First-principles data

## ZrPd6Al5 (Cmmm)
DFT-r2SCAN results
resistivity times mean free path along worst axis: 28.4 ×10⁻¹⁶ Ω m²

## Pt5ZnBi (P4/mmm)
DFT-r2SCAN results
resistivity times mean free path along worst axis: 19.5 ×10⁻¹⁶ Ω m²

## BaMg2In (P4/nmm)
DFT-r2SCAN results
resistivity times mean free path along worst axis: 52.7 ×10⁻¹⁶ Ω m²

## MgSc2NbN4 (P2/m)
DFT-r2SCAN results
resistivity times mean free path along worst axis: 23.3 ×10⁻¹⁶ Ω m²

## CdP15 (P-1)
r2SCAN+rVV10 results
resistivity times mean free path along worst axis: 112 ×10⁻¹⁶ Ω m²

## Y2RhSn (P4/mmm)
DFT-r2SCAN results
resistivity times mean free path along worst axis: 20.1 ×10⁻¹⁶ Ω m²

## Mg6AgAu3 (P21/m)
DFT-r2SCAN results
resistivity times mean free path along worst axis: 14.8 ×10⁻¹⁶ Ω m²

## K3Tl2S4 (C2/c)
r2SCAN+rVV10 results
resistivity times mean free path along worst axis: 296 ×10⁻¹⁶ Ω m²

## Mg5In2Al (I4/mmm)
DFT-r2SCAN results
resistivity times mean free path along worst axis: 10.8 ×10⁻¹⁶ Ω m²

## CaBi (P4/mmm)
r2SCAN+rVV10 results
resistivity times mean free path along worst axis: 90.4 ×10⁻¹⁶ Ω m²

## Mn3RhP2 (Pmc21)
DFT-r2SCAN results
resistivity times mean free path along worst axis: 40.2 ×10⁻¹⁶ Ω m²
spin polarisation of current: 19 %

## Y5Ni2Au2 (Cmce)
DFT-r2SCAN results
resistivity times mean free path along worst axis: 43.6 ×10⁻¹⁶ Ω m²

## Hf2Ni3AuAl2 (P3m1)
DFT-r2SCAN results
resistivity times mean free path along worst axis: 123 ×10⁻¹⁶ Ω m²

## Ni7In3 (C2/m)
DFT-r2SCAN results
resistivity times mean free path along worst axis: 29.5 ×10⁻¹⁶ Ω m²

## YNi12B6 (R-3m)
DFT-r2SCAN results
resistivity times mean free path along worst axis: 14.8 ×10⁻¹⁶ Ω m²

## VCo3Zn2 (Cmmm)
DFT-r2SCAN results
resistivity times mean free path along worst axis: 49.9 ×10⁻¹⁶ Ω m²

## CaLaRh2As2 (Imm2)
DFT-r2SCAN results
resistivity times mean free path along worst axis: 30.0 ×10⁻¹⁶ Ω m²

## TaMo3B2C2 (Amm2)
DFT-r2SCAN results
resistivity times mean free path along worst axis: 33.4 ×10⁻¹⁶ Ω m²

## Ca2Pd3Ga2 (C2/m)
DFT-r2SCAN results
resistivity times mean free path along worst axis: 25.7 ×10⁻¹⁶ Ω m²

## Co2TaTe6 (C2/m)
r2SCAN+rVV10 results
resistivity times mean free path along worst axis: 174 ×10⁻¹⁶ Ω m²

## Hf3Zr4TaN8 (R-3m)
DFT-r2SCAN results
resistivity times mean free path along worst axis: 8.35 ×10⁻¹⁶ Ω m²

## CrFeIr2 (P4/mmm)
DFT-r2SCAN results
resistivity times mean free path along worst axis: 14.4 ×10⁻¹⁶ Ω m²

## Pd2NbIn (P4/mmm)
DFT-r2SCAN results
resistivity times mean free path along worst axis: 10.2 ×10⁻¹⁶ Ω m²

## GdFe2B2 (I4/mmm)
DFT-r2SCAN results
resistivity times mean free path along worst axis: 22.3 ×10⁻¹⁶ Ω m²
spin polarisation of current: -48 %